{"formula": "Cu(Cr) Σ11 (113)/[1-10] symmetric tilt grain boundary, fcc Cu host with Cr at the boundary", "case": "solute swapped for a Cu atom 1.2 Å from the plane of the boundary, one per 0.85 nm² of boundary area", "xc": "r2SCAN", "remark": "this method missed its lab check", "energy change on moving the solute from a substitutional site in bulk Cu to the segregation site [eV]": 0.00}
{"formula": "Sb at the coincidence interface of Cu(111) with Ti-terminated TiN(111)", "case": "substituting on the most compressed Cu site, one solute atom per 0.66 nm², matched at 4:3 surface cells, rotated by 30°, TiN strained by -2.4% and -2.4%", "xc": "r2SCAN", "remark": "not checked against measurements; an idealized interface, with no sites tried inside the TiN", "energy change on moving the solute from a substitutional site in bulk Cu to the segregation site [eV]": -0.04}
{"formula": "interfacial V in the Cu(111)/N-TaN(0001) coincidence interface (N-terminated TaN, WC structure type)", "case": "area per solute 0.66 nm², supercell with 4:3 surface cells, rotation angle 30°, in-plane strains in TaN of -0.6% and -0.6%", "xc": "RPBE", "remark": "not checked against measurements; an idealized interface, with no sites tried inside the TaN; the two sides sheared, so it depends on the coverage", "segregation energy at the most stable site, relative to a substitutional site in bulk Cu (negative = favorable segregation) [eV]": -2.81}